DFT results

- monoclinic NaNi2CoO4(001) slab in No. 11: DFT-r2SCAN (remark: on (001), next to Co and O) barrier to splitting gaseous H2 in r2SCAN 0.39 eV, energy of H2's fragments side by side in r2SCAN -0.04 eV, transition-state energy for splitting H2 in r2SCAN 0.39 eV
- orthorhombic CuInS2 (copper indium sulfide) in No. 21, (101) face: DFT-r2SCAN (remark: on (101), next to In and S) barrier to splitting gaseous H2 in r2SCAN 0.75 eV, barrier to splitting adsorbed H2 in r2SCAN 0.81 eV, transition-state energy for splitting H2 in r2SCAN 0.75 eV, energy of H2's fragments side by side in r2SCAN 0.59 eV
- monoclinic Y11HfGe6Se6(010) slab in No. 5: DFT-r2SCAN (remark: on the Y5HfGe3Se3 side of (010), next to Ge and Hf) barrier to splitting gaseous H2 in r2SCAN 0.55 eV, barrier to splitting adsorbed H2 in r2SCAN 0.76 eV, transition-state energy for splitting H2 in r2SCAN 0.55 eV, energy of H2's fragments side by side in r2SCAN 0.40 eV
- rhombohedral Cu3O2(11-20) slab in No. 166: DFT-r2SCAN (remark: on (11−20), next to Cu and O) barrier to splitting gaseous H2 in r2SCAN 0.64 eV, energy of H2's fragments side by side in r2SCAN -0.21 eV, transition-state energy for splitting H2 in r2SCAN 0.64 eV
- orthorhombic copper germanide(001) slab: DFT-r2SCAN (remark: on (001), next to Cu) barrier to splitting gaseous H2 in r2SCAN 0.75 eV, transition-state energy for splitting H2 in r2SCAN 0.75 eV, energy of H2's fragments side by side in r2SCAN 0.33 eV
- monoclinic BiInS2(100) slab in No. 11: DFT-r2SCAN (remark: on (100), next to In and S) barrier to splitting gaseous H2 in r2SCAN 0.88 eV, energy of H2's fragments side by side in r2SCAN 0.62 eV, transition-state energy for splitting H2 in r2SCAN 0.88 eV
- C49 TiSi2 in Cmcm, (131) surface: DFT-r2SCAN (remark: on (131), with the saddle 0.03 eV below the gas) barrier to splitting gaseous H2 in r2SCAN 0 eV
- orthorhombic TcGaGe(001) slab in No. 63: DFT-r2SCAN (remark: on (001), with the saddle 0.84 eV below the gas) barrier to splitting gaseous H2 in r2SCAN 0 eV
- Sc4Ir3Cd2 in I4/mmm, (001) surface: DFT-r2SCAN (remark: on (001), nearest to Cd) barrier to splitting gaseous H2 in r2SCAN 1.29 eV, transition-state energy for splitting H2 in r2SCAN 1.29 eV, energy of H2's fragments side by side in r2SCAN 0.48 eV
- rhombohedral Ni4Ga3Sb(10-11) slab in No. 146: DFT-r2SCAN (remark: on the NiGa side of (10−11), with the saddle 0.25 eV below the gas) barrier to splitting gaseous H2 in r2SCAN 0 eV
- NaZr2Ta4Bi2 in I4/mmm, (001) surface: DFT-r2SCAN (remark: on (001), next to Bi and Zr) barrier to splitting gaseous H2 in r2SCAN 1.49 eV, transition-state energy for splitting H2 in r2SCAN 1.49 eV
- triclinic Y6SiTe7(120) slab in No. 2: DFT-r2SCAN (remark: on (120), next to Si and Y) barrier to splitting gaseous H2 in r2SCAN 0.59 eV, barrier to splitting adsorbed H2 in r2SCAN 0.78 eV, transition-state energy for splitting H2 in r2SCAN 0.59 eV, energy of H2's fragments side by side in r2SCAN 0.54 eV
- trigonal La6GaTe5(01-12) slab in No. 164: the study of a molecule's splitting in DFT (r²SCAN, on a path from the gas that only a learned potential relaxed) (remark: on the second side of (01−12)) barrier to splitting gaseous H2 in r2SCAN 0 eV
- tetragonal LaSbSe(001) slab in No. 129: DFT-r2SCAN (remark: on (001), next to La and Se) barrier to splitting gaseous H2 in r2SCAN 1.94 eV, barrier to splitting adsorbed H2 in r2SCAN 2.05 eV, transition-state energy for splitting H2 in r2SCAN 1.94 eV, energy of H2's fragments side by side in r2SCAN 1.93 eV
- trigonal La2IrCl2(0001) slab in No. 164: DFT-r2SCAN (remark: on (0001), next to Ir and La) barrier to splitting gaseous H2 in r2SCAN 1.12 eV, transition-state energy for splitting H2 in r2SCAN 1.12 eV, energy of H2's fragments side by side in r2SCAN -0.67 eV
- Ruddlesden-Popper Sr2CoO4(001) slab: DFT-r2SCAN (remark: on (001), next to O and Sr) barrier to splitting gaseous H2 in r2SCAN 0.35 eV, barrier to splitting adsorbed H2 in r2SCAN 0.44 eV, transition-state energy for splitting H2 in r2SCAN 0.35 eV, energy of H2's fragments side by side in r2SCAN 0.17 eV
- monoclinic Ir7CuGe8(021) slab in No. 6: DFT-r2SCAN (remark: on the first side of (021), nearest to Ir) barrier to splitting gaseous H2 in r2SCAN 0.04 eV, transition-state energy for splitting H2 in r2SCAN 0.04 eV
- C15b Laves phase MgCu4Sn(111) slab: DFT-r2SCAN (remark: on the Cu side of (111), nearest to Cu) barrier to splitting gaseous H2 in r2SCAN 0.13 eV, barrier to splitting adsorbed H2 in r2SCAN 0.19 eV, transition-state energy for splitting H2 in r2SCAN 0.13 eV, energy of H2's fragments side by side in r2SCAN -0.80 eV
- orthorhombic InNb2MoO6(010) slab in No. 38: DFT-r2SCAN (remark: on (010), with the saddle 0.15 eV below the gas) barrier to splitting gaseous H2 in r2SCAN 0 eV
- tetragonal ordered RhIn0.5Al0.5(001) slab in No. 123: DFT-r2SCAN (remark: on (001), nearest to Rh) barrier to splitting gaseous H2 in r2SCAN 0.86 eV, transition-state energy for splitting H2 in r2SCAN 0.86 eV
- tetragonal RbBaTa2Nb3O9(001) slab in No. 99: DFT-r2SCAN (remark: on the TaO2 side of (001), next to Ta) barrier to splitting gaseous H2 in r2SCAN 0.5 eV, barrier to splitting adsorbed H2 in r2SCAN 0.73 eV, transition-state energy for splitting H2 in r2SCAN 0.50 eV, energy of H2's fragments side by side in r2SCAN 0.23 eV
- orthorhombic W2Zn(001) slab in No. 67: DFT-r2SCAN (remark: on (001), next to Zn) barrier to splitting gaseous H2 in r2SCAN 1.32 eV, transition-state energy for splitting H2 in r2SCAN 1.32 eV, energy of H2's fragments side by side in r2SCAN 0.20 eV
- orthorhombic ordered TiGe0.5Si1.5(001) slab in No. 51: DFT-r2SCAN (remark: on (001), next to Ge and Ti) barrier to splitting gaseous H2 in r2SCAN 0.86 eV, transition-state energy for splitting H2 in r2SCAN 0.86 eV, energy of H2's fragments side by side in r2SCAN 0.70 eV
- double perovskite strontium yttrium tantalate(100) slab: DFT-r2SCAN (remark: on (100), next to O and Y) barrier to splitting gaseous H2 in r2SCAN 0.31 eV, barrier to splitting adsorbed H2 in r2SCAN 0.46 eV, transition-state energy for splitting H2 in r2SCAN 0.31 eV, energy of H2's fragments side by side in r2SCAN -0.66 eV